- beta-Si3N4 (P63/m), B on Si's site next to C on N's site, charge 0, on the N site with 3 Si at 1.73 Å: r²SCAN (remark: such values missed their lab check) N 1s XPS binding energy shift from the pristine host (initial-state approximation, one atom 3.5 Å away from the defect center) -0.08 eV, N 1s XPS binding energy shift from the pristine host (initial-state approximation, one atom 3.7 Å away from the defect center) -0.01 eV, N 1s XPS binding energy shift from the pristine host (initial-state approximation, one atom 4.9 Å away from the defect center) 0.34 eV, N 1s XPS binding energy shift from the pristine host (initial-state approximation, one atom 5.1 Å away from the defect center) 0.35 eV